Simulation summary

Q: What does HSE06//r2SCAN+rVV10 give for the clean p(2×2)-reconstructed Si(100) surface with asymmetric (buckled) dimers after uptake of 3.4 H atoms/nm² (1.18 nm² slab cell) (remark: r2SCAN+rVV10 missed its lab check on level shifts)?
A: The change in vacuum level on surface modification, aligned to the potential in the slab interior is -0.20 eV.

Q: What does r2SCAN+rVV10 give for the α-quartz SiO2(0001) surface bearing 9.7 geminal silanols per nm², with 9.7 OH per nm² then replaced by F (1.44 nm² slab cell)?
A: The change in vacuum level on surface modification, aligned to the potential in the slab interior is 0.94 eV.

Q: What does RPBE//r2SCAN+rVV10 give for a rearranged form of bare monoclinic HfO2(001), after adsorbing 0.9 HBr per nm² (1.05 nm² cell)?
A: The change in vacuum level on surface modification, aligned to the potential in the slab interior is -0.26 eV.

Q: What does RPBE//r2SCAN+rVV10 give for a rearranged form of fluorinated rutile TiO2(110), with terminal F and bridging F, after adsorbing 1.7 HF per nm² (1.15 nm² cell) (remark: a rebuilt layer, which a real surface needn't reach; sensitive to the slab's thickness)?
A: The change in vacuum level on surface modification, aligned to the potential in the slab interior is -0.39 eV.

Task: estimate the HSE06//r2SCAN+rVV10 result for chlorine-modified β-Si3N4(10-10), obtained from the clean surface by replacing 4.5 N/nm² with 3 Cl apiece (1.32 nm² slab cell) (remark: a rebuilt layer, which a real surface needn't reach).
Answer: change in vacuum level on surface modification, aligned to the potential in the slab interior 0.12 eV

Q: What does RPBE//r2SCAN+rVV10 give for restructured pre-fluorinated w-ZnO(10-10) carrying F, after O-to-F exchange of 0.7 O nm⁻² at 2 F per O removed (1.34 nm² slab cell) (remark: a rebuilt layer, which a real surface needn't reach)?
A: The change in vacuum level on surface modification, aligned to the potential in the slab interior is -0.16 eV.

Task: estimate the r2SCAN+rVV10 result for the surface obtained from bare a-Al2O3 by exchanging 0.9 O per nm² for 2 F apiece (1.11 nm² slab cell) (remark: a rebuilt layer, which a real surface needn't reach; one patch of a glass that a learned potential made; the slab may be too thin).
Answer: change in vacuum level on surface modification, aligned to the potential in the slab interior -0.07 eV

Task: estimate the HSE06//r2SCAN+rVV10 result for initially bare amorphous InGaZnO4, after replacing 0.9 O per nm² by 2 Cl each (1.16 nm² cell) (remark: one patch of a glass that a learned potential made).
Answer: change in vacuum level on surface modification, aligned to the potential in the slab interior 0.23 eV

Q: What does RPBE//r2SCAN+rVV10 give for initially clean monoclinic ZrO2(-111) with 6.8 × 10¹⁴ O atoms per cm² replaced, each by 2 F atoms (1.33 nm² slab cell)?
A: The change in vacuum level on surface modification, aligned to the potential in the slab interior is 2.11 eV.